rhombohedral ordered Mg0.2Cd0.4Zn0.4O in R3m, (10-10) plane strained biaxially by +1%; HISS; computed band-gap energy 2.58 eV